When O interstitial defect in amorphous InGaZnO4 (at a site where it rests at charge 0 as a peroxide ion, with O bonded to Ga at 1.91 Å, Ga at 2.08 Å, and O bonded to Zn at 2.00 Å, In at 2.17 Å) is calculated with HSE (remark: a learned potential made the glass; not checked against measurements, and a related check on crystals missed; a single hole may be bound too weakly; one site in one model; a lower form of another sort isn't counted), the transition level below conduction band (0/-1) is 0.46 eV and the transition level above valence band (0/-1) is 1.94 eV. When Mo(CO)6 adsorbed on a full inhibitor layer of 1,2,4-triazole (bound by triazole + OH* → C2H2N3* + H2O; 3.4 per nm²) on non-crystalline SiO2 with 4.1 surface OH groups per square nanometer (1.45 nm² cell) is calculated with transition-state theory on HSE06-D3(BJ)//r²SCAN+rVV10 (remark: not checked against measurements; one patch of a glass that a learned potential made; the slab has a lower form; with estimated vibrations), the Arrhenius activation energy of molecular desorption (250 °C) is 0.51 eV, the log10 of the rate constant of molecular desorption in s⁻¹ (150 °C) is 10.3, the log10 of the rate constant of molecular desorption in s⁻¹ (250 °C) is 11.5 and the log10 of the rate constant of molecular desorption in s⁻¹ (350 °C) is 12.2.